Calculated properties

According to optPBE-vdW, Fe7Co2 [P-3m1] has a mean atomic volume of 11.6 Å³/atom. At the GGA-PBEsol level, MnCo4In3 [R-3m] (+1% biaxial strain in the (0001) plane) shows a mean atomic volume of 13.9 Å³/atom. According to r²SCAN, FeIrPtGa [F-43m] has a mean atomic volume of 14.0 Å³/atom. According to GGA-PBEsol, Sc3FeGa3Ge2 [P-62m] (biaxially strained by -2% in the (10-10) plane) has a mean atomic volume of 16.2 Å³/atom.